DFT results

With r2SCAN + Boltzmann transport with electron-phonon scattering, we obtain for L21 Ni2ZnGe (remark: this method missed its lab check) a phonon-limited resistivity at 295 K of 14.2 μΩ cm and an electron mean free path at 295 K, as ρλ over the phonon-limited resistivity of 5.05 nm.
Calculations on L12 MgAg3 (Pm-3m) with RPBE + Boltzmann transport (remark: the same calculation in r2SCAN missed its lab check) yield a phonon-limited resistivity at 295 K of 3.27 μΩ cm, a phonon-limited resistivity at 373 K of 4.18 μΩ cm and a phonon-limited resistivity at 673 K of 7.63 μΩ cm.
With RPBE + Boltzmann transport with electron-phonon scattering, we obtain for SrTl (Pm-3m) (remark: the same calculation in r2SCAN missed its lab check) a phonon-limited resistivity at 295 K of 25.2 μΩ cm and an electron mean free path at 295 K, as ρλ over the phonon-limited resistivity of 5.59 nm.
With r2SCAN + Boltzmann transport, we obtain for fluorite-type purple plague (remark: this method missed its lab check) a phonon-limited resistivity at 295 K of 5.92 μΩ cm, a phonon-limited resistivity at 373 K of 7.75 μΩ cm and a phonon-limited resistivity at 673 K of 14.6 μΩ cm.
Calculations on iridium ditelluride (P-3m1) with PBEsol + Boltzmann transport with electron-phonon scattering (remark: the same calculation in r2SCAN missed its lab check; without dispersion, so weakly bound layers or chains may lie too far apart) yield a phonon-limited resistivity at 295 K (along a) of 28.6 μΩ cm, a phonon-limited resistivity at 295 K (along c) of 55.6 μΩ cm, a phonon-limited resistivity at 295 K (from the conductivity's mean over directions) of 34.2 μΩ cm and an electron mean free path at 295 K, as ρλ over the phonon-limited resistivity of 3.69 nm.
Calculations on BaAg5 (P6/mmm) with r2SCAN + Boltzmann transport (remark: this method missed its lab check) yield a phonon-limited resistivity at 295 K (along a) of 38.2 μΩ cm, a phonon-limited resistivity at 295 K (along c) of 12.5 μΩ cm and a phonon-limited resistivity at 295 K (averaged over directions) of 22.6 μΩ cm.
With PBEsol + Boltzmann transport with electron-phonon scattering, we obtain for theta-CuGa2 (P4/mmm) (remark: the same calculation in r2SCAN missed its lab check) a phonon-limited resistivity at 295 K (along a) of 6.29 μΩ cm, a phonon-limited resistivity at 295 K (along c) of 8.50 μΩ cm, a phonon-limited resistivity at 295 K (from the conductivity's mean over directions) of 6.89 μΩ cm and an electron mean free path at 295 K, as ρλ over the phonon-limited resistivity of 14.0 nm.
Calculations on InTaS2 (P-6m2) with RPBE + Boltzmann transport with electron-phonon scattering (remark: the same calculation in r2SCAN missed its lab check; the phonons aren't converged) yield a phonon-limited resistivity at 295 K (along a) of 39.2 μΩ cm, a phonon-limited resistivity at 295 K (along c) of 68.5 μΩ cm, a phonon-limited resistivity at 295 K (from the conductivity's mean over directions) of 45.8 μΩ cm and an electron mean free path at 295 K, as ρλ over the phonon-limited resistivity of 4.50 nm.
With r2SCAN + Boltzmann transport with electron-phonon scattering, we obtain for Hf2Ag (I4/mmm) (remark: this method missed its lab check) a phonon-limited resistivity at 295 K (along a) of 17.8 μΩ cm, a phonon-limited resistivity at 295 K (along c) of 18.6 μΩ cm, a phonon-limited resistivity at 295 K (from the conductivity's mean over directions) of 18.1 μΩ cm and an electron mean free path at 295 K, as ρλ over the phonon-limited resistivity of 11.7 nm.
With r2SCAN + Boltzmann transport with electron-phonon scattering, we obtain for rubidium (Im-3m) a phonon-limited resistivity at 295 K of 4.94 μΩ cm and an electron mean free path at 295 K, as ρλ over the phonon-limited resistivity of 53.5 nm.
With RPBE + Boltzmann transport, we obtain for ScNi2Ga (Fm-3m) (remark: the same calculation in r2SCAN missed its lab check; the phonons aren't converged) a phonon-limited resistivity at 295 K of 21.2 μΩ cm, a phonon-limited resistivity at 373 K of 26.9 μΩ cm and a phonon-limited resistivity at 673 K of 48.6 μΩ cm.
With r2SCAN + Boltzmann transport, we obtain for gallium (Cmcm) (remark: the lattice has imaginary phonons at 295 K in one or more functionals) a phonon-limited resistivity at 295 K (along a) of 12.0 μΩ cm, a phonon-limited resistivity at 295 K (along b) of 10.1 μΩ cm, a phonon-limited resistivity at 295 K (along c) of 7.83 μΩ cm and a phonon-limited resistivity at 295 K (averaged over directions) of 9.68 μΩ cm.
Calculations on lead (Fm-3m) with r2SCAN + Boltzmann transport with electron-phonon scattering (remark: the phonons aren't converged) yield a phonon-limited resistivity at 295 K of 17.9 μΩ cm and an electron mean free path at 295 K, as ρλ over the phonon-limited resistivity of 4.58 nm.
With RPBE + Boltzmann transport with electron-phonon scattering, we obtain for Au2Be (I4/mmm) (remark: the same calculation in r2SCAN missed its lab check) a phonon-limited resistivity at 295 K (along a) of 9.18 μΩ cm, a phonon-limited resistivity at 295 K (along c) of 9.05 μΩ cm, a phonon-limited resistivity at 295 K (from the conductivity's mean over directions) of 9.14 μΩ cm and an electron mean free path at 295 K, as ρλ over the phonon-limited resistivity of 9.83 nm.
Calculations on hcp strontium with RPBE + Boltzmann transport with electron-phonon scattering (remark: may not be converged) yield a phonon-limited resistivity at 295 K (along a) of 12.9 μΩ cm, a phonon-limited resistivity at 295 K (along c) of 11.6 μΩ cm, a phonon-limited resistivity at 295 K (from the conductivity's mean over directions) of 12.5 μΩ cm and an electron mean free path at 295 K, as ρλ over the phonon-limited resistivity of 25.2 nm.
With RPBE + Boltzmann transport with electron-phonon scattering, we obtain for L21 Cu2ScAl (remark: the same calculation in r2SCAN missed its lab check) a phonon-limited resistivity at 295 K of 14.9 μΩ cm and an electron mean free path at 295 K, as ρλ over the phonon-limited resistivity of 8.41 nm.